Formula & Space group & System & Theory & Remark & Result \\
\hline
amorphous Si3N4 with 4.3 NH2 and 4.3 NH per 100 Å² of surface & - & inhibitor layer of trimethoxy(phenyl)silane (bound by SiPh(OMe)3 + H* → SiC8H11O2* + CH4O), 1.16 nm² surface unit cell & rev-vdW-DF2//r²SCAN+rVV10 & r2SCAN+rVV10 missed its lab check on layers' densities and losses; one patch of a glass that a learned potential made; the slab has a lower form; this layer may not form & saturated surface coverage, with filling stopped when sites run out or the energy gain per further molecule is more than 0.5 eV below that of the first 1.7 molecules per nm² \\
Ta_6/c-TaN(100) (clean surface, distorted cubic substrate) & - & no chemical reaction with the support & PBEsol & the same calculation in r2SCAN+rVV10 missed its lab check; rests on an intact structure that is metastable against reacting with the surface; a soft, vacancy-free slab, unlike the real crystal & energy of the heaped or upright form less the flat-lying form 1.34 eV \\
w-AlN & - & nitrogen-site oxygen (ON), BTE-RTA, T = 300 K, off-centre O with q = -1, n_def = 1 × 10^20 cm^-3, phonon–electron scattering omitted & PBEsol (partly with r²SCAN force constants) + T-matrix and Boltzmann transport & the same calculation in r2SCAN missed its lab check on dopants that give free carriers; the defect's scattering is probably a little low & phonon frequency at 50% cumulative lattice thermal conductivity 5.8 THz; phonon mean free path at 50% cumulative thermal conductivity 68 nm \\
amorphous HfO2 with 6.7 OH per nm² & - & surface O atom (bonded to 2 Hf, and to Al of the adsorbate; 1.0 Å below the adsorbate-free surface's top heavy atom) beside the adsorbed product of the step O-H* + AlEt3 → O-AlEt2* + C2H6, coverage 0.84 per nm² & r²SCAN ΔSCF on r²SCAN+rVV10 geometries & its lab check passed, but had no case like this; one small patch, and a learned potential made the glass; the product may have lower forms & BE(O 1s) relative to E_vac of the surface prior to adsorption (single-line experimental calibration) 534.78 eV; O 1s CLS relative to the substrate component 0.43 eV; O 1s core-level shift excluding final-state screening, relative to the same line of the substrate 0.01 eV; final-state term of ΔE_B(O 1s) relative to the substrate peak 0.42 eV \\
a Si dangling bond (backed by two N and one O) with added Br near the interface of SiO2 on Si3N4 & - & 0.7 Å into the amorphous Si3N4 from interface 2 & r2SCAN & one site in one model; shallow levels aren't counted; a lower structure may be missing & stable charge state q for any E_F in the a-Si3N4 gap 0.00 e \\
reaction Rh(CH2CHCH2)2(CH2CHCH)* → Rh(CH2CHCH2)2* + CH2CHCH* on Si-terminated MnP-type RhSi(011) (axes b < a < c) & - & - & r²SCAN+rVV10//rev-vdW-DF2 & the same calculation in rev-vdW-DF2 missed its lab check; the saddle has no imaginary mode on a rigid slab; the barrier may be too low, as DFT didn't follow the whole path & forward activation barrier from the adsorbed reactant 0.72 eV \\
bare (100) surface of TiN & - & ordered monolayer of the phosphonic acid C2H7O3P (R-PO(OH)2 → RPO3H* + ½ H2, R = ethyl), molecular coverage 3.2 nm⁻², 2 per periodic cell & BEEF-vdW on rev-vdW-DF2 geometries & not checked against measurements & SAM formation energy per molecule vs the unfunctionalized surface and gas-phase precursor (negative if exothermic) -2.83 eV; substrate work function before coating 3.14 eV \\
gaseous SiFBrI2 & - & name: bromofluorodiiodosilane & PBE0-D3(BJ)//ωB97X-D3(BJ) & not checked against measurements & electron affinity (vertical) 0.39 eV; adiabatic electron affinity (AEA) 1.61 eV; VDE (anion) 2.78 eV \\
monoclinic HfO2(010) between Mo(110) electrodes & - & O atom (bonded to 2 Mo at 2.15 to 2.27 Å and 2 Hf at 2.17 to 2.21 Å; 1.6 Å into the monoclinic HfO2(010) from the electrode's outer plane) in a stack & r2SCAN & one small model of the interface & Bader atomic charge Q_B(O) in the electronic ground state -1.33 e; electron gain on the core-hole atom in bands within about 1 eV of the Fermi level -0.02 \\
the reaction Ru(EtCp)2(g) + 28 N2O(g) → Ru(s) + 14 CO2(g) + 9 H2(g) + 28 N2(g) & - & - & ωB97M-V with measured sublimation enthalpies & this method missed its lab check & ΔH_rxn(298 K) -82.85 eV \\
the gas-phase dissociative ionization e⁻ + SiMe3F → SiMe3 + F⁺ + 2 e⁻ & - & - & B2GP-PLYP-D3(BJ)//ωB97X-D3(BJ) & not checked against measurements & thermochemical threshold E_th(0 K) 24.19 eV \\
the gas-phase reaction AlCl2(NHtBu) → AlCl2 + NHtBu & - & - & PBE0-D3(BJ) & - & d(Al-N) to the leaving ligand in the reactant 1.749 Å; sum of Wiberg-Mayer bond orders to the leaving ligand 0.95; relaxed force constant of the dissociating bond 419 N/m; Σq_Bader over the atoms of the leaving ligand, reactant state -0.77 e; D_e (frozen fragment geometries) 412 kJ/mol \\
SiGe (F-43m) with In replacing 0.926% of the Si atoms (2.2×10²⁰ cm⁻³) & - & atomically ordered alloy, neutral dopants on a regular lattice, r2SCAN cell of the dopant-free crystal, SOC off & LAK on r²SCAN geometries & not checked against measurements & number of free holes per dopant atom 1 \\
zinc-blende InP & - & phosphorus-site chlorine (ClP), charge +2, atom: P with 4 In at 2.51 to 2.59 Å, 4.2 Å from the defect & HSE06 ΔSCF on r²SCAN geometries & such values missed their lab check, which had only other elements; one k-point can split like atoms by about 0.3 eV & P 2p BE shift vs. pristine crystal 0.58 eV \\
attack by the O atom of aqueous NH2OH on TiO2 (modeled by the Ti(OH)3-OTi(OH)3 cluster) with rupture of the Ti–O bond & - & 1 M etchant, 3 extra explicit solvent waters, competing path to the lowest found, bond from metal to incoming group forms first & PBE0-D3(BJ)/SMD//B3LYP-D4 & this method missed its lab check; the metal has fewer neighbors than in many solids, so may react far more easily than its film; the metal may hold too few waters; ωB97M-V's barriers on metals are below measured ones; forms with a further bridge, which can be much lower, were left out & effective activation Gibbs energy at 25 °C (maximum rise above the lowest preceding minimum, reactants included) 44.0 kJ/mol \\
Al3Ir & P63/mmc & interstitial O & r²SCAN + defect scattering theory & not checked against measurements; the lattice has imaginary phonons in one or more functionals & direction-averaged residual resistivity per atomic percent in the dilute limit 18.3 μΩ cm per at.%; specific residual resistivity along the a axis (dilute limit) 16.4 μΩ cm per at.%; out-of-plane (c-axis) residual resistivity per at.%, dilute limit 22.1 μΩ cm per at.% \\